a mean-field microkinetic model on r²SCAN+rVV10//rev-vdW-DF2 (worse than guessing on published processes) run on thermal ALD of Rh on the Rh(111) surface from alternating pulses of [RhCl(CO)2]2 and H2O2, doses: 10 Pa for 2 s then 100 Pa for 10 s, with 5 s purges (remark: this model missed its lab check; the model has no sink for the precursor's carbon, so any that stays limits growth; the slab's lower magnetic state isn't used; self-limited growth) finished: net Rh GPC at 300 °C = 8.4 atoms/nm²